Calculated properties

[PBEsol] Ga2AlAsN2 (C2221): bulk modulus = 130 GPa
[N12] CaSrBa2Te4 (P2/m, #10): bulk modulus = 32 GPa
[PBEsol] InBaTe2F (P4/mmm, #123): bulk modulus = 47 GPa
[PBEsol] V2NbCu3 (P4/mmm): bulk modulus = 185 GPa